First-principles data

Within DFT-r2SCAN, RhPd8Zn2 [C2/m] is found to have a ρλ product along the least favorable axis of 16.3 ×10⁻¹⁶ Ω m² and a spin polarisation of the current of 11 %.

FeNi2Rh3 [Cmmm] was studied in DFT-r2SCAN, where its ρλ product along the least favorable axis equals 10.5 ×10⁻¹⁶ Ω m² and its spin polarisation of the current equals 51 %.

Within DFT-r2SCAN, Hf8C3N4 [C2/m] is found to have a ρλ product along the least favorable axis of 25.8 ×10⁻¹⁶ Ω m².

MgPd12Au3 [P4/mmm] was studied in DFT-r2SCAN, where its ρλ product along the least favorable axis equals 9.68 ×10⁻¹⁶ Ω m² and its spin polarisation of the current equals 10 %.

U2Ir2In [P4/mbm] was studied in DFT-r2SCAN, where its ρλ product along the least favorable axis equals 31.7 ×10⁻¹⁶ Ω m².

Within DFT-r2SCAN, Sc3AgGa5 [P-62m] is found to have a ρλ product along the least favorable axis of 22.3 ×10⁻¹⁶ Ω m².

La8Ir4Pd [C2/m] was studied in DFT-r2SCAN, where its ρλ product along the least favorable axis equals 29.6 ×10⁻¹⁶ Ω m² and its spin polarisation of the current equals 24 %.

Within DFT-r2SCAN, V5Cr4Ga [P4/mmm] is found to have a ρλ product along the least favorable axis of 127 ×10⁻¹⁶ Ω m².

Within DFT-r2SCAN, In5Se [P4/mmm] is found to have a ρλ product along the least favorable axis of 28.9 ×10⁻¹⁶ Ω m².

Within DFT-r2SCAN, La2PdAu3Ge4 [P4mm] is found to have a ρλ product along the least favorable axis of 29.6 ×10⁻¹⁶ Ω m².

Within DFT-r2SCAN, LaYCo10 [Pmmm] is found to have a ρλ product along the least favorable axis of 28.7 ×10⁻¹⁶ Ω m² and a spin polarisation of the current of 58 %.

LaAgHg [P-6m2] was studied in DFT-r2SCAN, where its ρλ product along the least favorable axis equals 21.5 ×10⁻¹⁶ Ω m².

FePt6Zn5 [Immm] was studied in DFT-r2SCAN, where its ρλ product along the least favorable axis equals 48.9 ×10⁻¹⁶ Ω m².

Within DFT-r2SCAN, Re3P4 [C2/m] is found to have a ρλ product along the least favorable axis of 33.2 ×10⁻¹⁶ Ω m².

MgFe3B4 [Cmcm] was studied in DFT-r2SCAN, where its ρλ product along the least favorable axis equals 41.4 ×10⁻¹⁶ Ω m² and its spin polarisation of the current equals -26 %.

Within DFT-r2SCAN, Sr2Ca8Mg [C2/m] is found to have a ρλ product along the least favorable axis of 38.3 ×10⁻¹⁶ Ω m² and a spin polarisation of the current of 18 %.